DFT results

formula  system  functional  remark  result
CH$_{3}$Br(ads) on β-Mo$_{2}$N(001) (Mo/N-term.)  -  rev-vdW-DF2  this method missed its lab check on binding energies  harmonic free energy of adsorption at 10 Pa (200 °C) 0.24 eV; harmonic free energy of adsorption at 10 Pa (300 °C) 0.45 eV; harmonic free energy of adsorption at 10 Pa (400 °C) 0.66 eV
GaAs (space group F-43m) doped with 8.1×10²⁰ cm⁻³ Mg occupying 3.7% of the Ga sublattice  periodic array of neutral dopants, at the undoped r2SCAN lattice, no spin-orbit coupling  DFT (r2SCAN)  the same calculation in HSE06 missed its lab check  theoretical change in the band gap on doping (between the host-like band edges) 0.003 eV
N on O's site in amorphous In-Ga-Zn oxide (In:Ga:Zn = 5:1:6)  charge +1, as N bonded to an O, with O bonded to Zn at 1.99 Å, Zn at 2.04 Å, In at 2.49 Å, and N bonded to In at 2.14 Å, In at 2.14 Å, Zn at 2.17 Å  DFT (r2SCAN)  a learned potential made the glass  O-N bond length 1.513 Å; highest harmonic wavenumber of the defect's atoms, with the host held 751 cm-1; Bader charge of that O -0.87 e; Bader charge of that N -0.82 e
amorphous indium zinc oxide with an atomic In:Zn ratio of 1:5  Zn atom (bonded to 4 O at 1.93 to 2.05 Å) (the highest in coupling of 3 such), defect-free, quenched sample 2  r2SCAN with semicore states  such values missed their lab check; a learned potential made the glass; the sign means little, as η is near 1  quadrupole coupling C_Q of ⁶⁷Zn 26.6 MHz